Task: estimate the DFT (r2SCAN) result for the Ta$_3$Zn$_2$N (100) surface (space group P4$_1$32) (outermost layer half a plane of TaN, subsurface Zn).
Answer: work function 4.07 eV

Q: What does DFT (r2SCAN) give for the CaNi$_{12}$B$_6$ (02$\bar{2}$1) surface (space group R$\bar{3}$m) (outermost layer Ca, subsurface Ni$_2$B)?
A: The work function is 3.69 eV.

Q: What does DFT (r2SCAN) give for the (001) surface of Sr3In5 (space group Cmcm) (ending in Sr over In)?
A: The work function is 2.89 eV.

Q: What does DFT (r2SCAN) give for the (110) surface of Ti4TaN4 (space group I4/m) (ending in Ta over TiN)?
A: The work function is 3.48 eV.

Q: What does DFT (r2SCAN) give for the TaFeGe (100) surface (space group Pnma) (outermost layer Ta, subsurface Fe)?
A: The work function is 3.83 eV.

Task: estimate the DFT (r2SCAN) result for the Co$_2$Ni$_3$Cu (100) surface (space group P4/mmm) (outermost layer half a plane of Co$_2$Cu, subsurface 3 Ni).
Answer: work function 4.44 eV

Task: estimate the DFT (r2SCAN) result for the (100) surface of CaPdPtGe2 (space group P4/nmm) (ending in CaPdPtGe2 over CaPdPtGe2).
Answer: work function 4.04 eV

Q: What does DFT (r2SCAN) give for the LaAuGa (001) surface (space group Imm2) (outermost layer 2 Ga, subsurface 2 Au)?
A: The work function is 4.35 eV.

Q: What does DFT (r2SCAN) give for the (10-11) surface of LiGaGe (space group P63mc) (ending in Li over Ga)?
A: The work function is 3.42 eV.

Task: estimate the DFT (r2SCAN) result for the (111) surface of Co7Ni (space group Fm-3m) (ending in 4 Co over Co3Ni).
Answer: work function 5.07 eV

Task: estimate the DFT (r2SCAN) result for the Gd$_2$RuB$_6$ (010) surface (space group Pbam) (outermost layer B, subsurface B).
Answer: work function 4.57 eV

Q: What does DFT (r2SCAN) give for the Zr$_4$AlC$_3$ (10$\bar{1}$0) surface (space group P6$_3$/mmc) (outermost layer Al (out of Zr$_2$AlC$_2$), subsurface 2 Zr (out of Zr$_4$C$_2$), 2 C (out of Zr$_2$AlC$_2$), Zr$_2$Al (out of Zr$_2$AlC$_2$), Zr$_2$C$_2$ (out of Zr$_4$C$_2$), Zr$_2$C$_2$ (out of Zr$_2$AlC$_2$) and Zr$_2$AlC$_2$)?
A: The work function is 3.33 eV.

Task: estimate the DFT (r2SCAN) result for the (311) surface of ErPtSb (space group F-43m) (ending in Pt over Sb).
Answer: work function 4.54 eV

Q: What does DFT (r2SCAN) give for the EuCu$_4$Al$_8$ (101) surface (space group I4/mmm) (outermost layer Al, subsurface EuCu$_2$Al$_2$)?
A: The work function is 3.98 eV.

Task: estimate the DFT (r2SCAN) result for the Cu$_7$Al (110) surface (space group Fm$\bar{3}$m) (outermost layer 4 Cu, subsurface Cu$_3$Al).
Answer: work function 4.40 eV

Task: estimate the DFT (r2SCAN) result for the (111) surface of B2 FeRh (space group Pm-3m) (ending in Rh over Fe).
Answer: work function 4.58 eV

Q: What does DFT (r2SCAN) give for the V$_2$CP MAX phase (10$\bar{1}$1) surface (outermost layer V, subsurface C)?
A: The work function is 3.38 eV.

Q: What does DFT (r2SCAN) give for the Y$_2$PtSi$_3$ (0001) surface (space group P6/mmm) (outermost layer half a plane of Y, subsurface PtSi$_3$)?
A: The work function is 2.65 eV.

Q: What does DFT (r2SCAN) give for the (110) surface of Co4Si (space group I4/m) (ending in Si over Co)?
A: The work function is 4.91 eV.

Q: What does DFT (r2SCAN) give for the Ru$_6$ZnSi$_5$ (011) surface (space group Immm) (outermost layer half a plane of Zn, subsurface Ru)?
A: The work function is 4.29 eV.

Task: estimate the DFT (r2SCAN) result for the ScTa$_4$C$_5$ (10$\bar{1}$1) surface (space group R$\bar{3}$m) (outermost layer C, subsurface Ta, C, Sc and Ta).
Answer: work function 4.80 eV

Q: What does DFT (r2SCAN) give for the Fe$_3$Rh$_4$Zn (10$\bar{1}$1) surface (space group R$\bar{3}$m) (outermost layer half a plane of Zn, subsurface Rh)?
A: The work function is 4.33 eV.

Q: What does DFT (r2SCAN) give for the YbPdPb (11$\bar{2}$1) surface (space group P$\bar{6}$2m) (outermost layer half a plane of Pd, subsurface Pb)?
A: The work function is 3.87 eV.

Q: What does DFT (r2SCAN) give for the Ba$_2$LaCu$_2$CoO$_7$ (100) surface (space group Pmmm) (outermost layer Cu$_2$CoO$_5$, subsurface Ba$_2$LaO$_2$)?
A: The work function is 5.96 eV.